SrLu2HfO6 (space group R-3, #148), +1% biaxial strain parallel to (0001)
functional: r²SCAN
m_e*: 0.46 m_0

CTe2 (space group Pbcn), +1.6% biaxial strain in the (001) plane
functional: HSEsol
remark: doubtful
m_e*: 0.76 m_0

CSe2 (space group Cmce), at 4 GPa
functional: LDA
m_e*: 0.43 m_0

C46H26Br6N8O12 (space group P-1)
functional: vdW-DF2
remark: doubtful
m_e*: 7.57 m_0

Cs4Rb4ZnHgBi4 (space group C2/m, #12), at p = 1 GPa
functional: WC
m_e*: 0.24 m_0

PbTaNO2 (space group P4mm, #99), in the unit cell of CaTaNO2
functional: HISS+SOC
m_e*: 0.39 m_0

RaP2O6 (space group P-31m, #162)
functional: SCAN
m_e*: 0.51 m_0

LiTaSe3 (space group R3c)
functional: HSE06
m_e*: 0.47 m_0